[GGA-PBEsol] Ti4RuAlC2 (P-6m2, No. 187): energy of formation = -0.67 eV per atom
[WC] YSc2Al2N5 (R3m, No. 160) (remark: doubtful: it includes the strain energy of another functional's geometry): energy of formation = -1.62 eV per atom
[HSE] FeAuSb4 (P2/m, No. 10) (remark: doubtful: it includes the strain energy of another functional's geometry): energy of formation = 0.12 eV per atom
[HSE] Hf7Ni6 (R-3m): energy of formation = -0.26 eV per atom
[GGA-PBEsol] CuMgAlSe3 (Cm, No. 8): energy of formation = -0.78 eV per atom
[GGA-PBEsol] Mo2ZnC (R-3m, No. 166): energy of formation = -0.01 eV per atom
[PET-OMAD-S (machine-learned potential)] Pb3Sn3Se4Te2 (C2/m): energy of formation = -0.42 eV per atom
[RPA@r²SCAN] MgTiN2 (P3m1): energy of formation = -1.27 eV per atom
[WC] K2TlPO4 (Imm2, No. 44): energy of formation = -1.96 eV per atom
[r²SCAN] Ni2Ag2Cu3Al3 (Cm, No. 8): energy of formation = -0.10 eV per atom
[r²SCAN] CrNi4 (I4/m, No. 87) (remark: doubtful: it includes the strain energy of another functional's geometry): energy of formation = 0.10 eV per atom
[LDA] W2ZrS5Te (P3m1, No. 156) (remark: doubtful: it includes the strain energy of another functional's geometry): energy of formation = -0.94 eV per atom
[PET-OMat-S (machine-learned potential)] Ba6Au3Sb2As (C2/c, No. 15): energy of formation = -0.94 eV per atom
[RPA@r²SCAN] CaMgZnSi2 (I-4m2, No. 119): energy of formation = -0.27 eV per atom
[OFR2] Rh3Ga (Fm-3m): energy of formation = -0.13 eV per atom
[PET-OMat-S (machine-learned potential)] Zr5GaCd2 (I4/mcm, No. 140): energy of formation = -0.18 eV per atom
[r²SCAN] Fe6InSi (R-3m, No. 166), ferromagnetic configuration (remark: doubtful: it includes the strain energy of another functional's geometry): energy of formation = 0.04 eV per atom
[MACE-MPA-0 (machine-learned potential)] SrTa7O9 (P4/mmm): energy of formation = -2.35 eV per atom
[AM05] Ti3PbO (Cmcm) (remark: doubtful: it includes the strain energy of another functional's geometry): energy of formation = -1.14 eV per atom
[RPA@r²SCAN] MoZrN2 (P-6m2, No. 187): energy of formation = -0.89 eV per atom
[GGA-PBEsol] AgCo5Al6 (Cmmm, No. 65): energy of formation = -0.47 eV per atom
[GGA-PBEsol] Zr4NiGa (P4/mcc, No. 124): energy of formation = -0.40 eV per atom
[r²SCAN] CdSnCl6 (R-3, No. 148): energy of formation = -1.16 eV per atom
[SevenNet-0+D3(BJ) (machine-learned potential)] GaSCl (Amm2, No. 38) (remark: doubtful: it relaxed to a cell whose proportions differ from the given one's by over 8%): energy of formation = -0.87 eV per atom